Simulation summary

a-As11Sb13Te18.2Se57.8 by r2SCAN+D3 (remark: a learned potential made the glass) -> formation energy -0.021 eV/atom
a-(Al2O3)0.575(SiO2)0.315(TiO2)0.11 by DFT (r2SCAN) (remark: a learned potential made the glass) -> formation energy -3.077 eV/atom
a-La0.46Si0.41Sr0.08Y0.05O1.317N0.232 by DFT (r2SCAN) (remark: a learned potential made the glass) -> formation energy -3.081 eV/atom
amorphous Si12Sb10As7Te71 by r2SCAN+D3 (remark: a learned potential made the glass) -> formation energy 0.048 eV/atom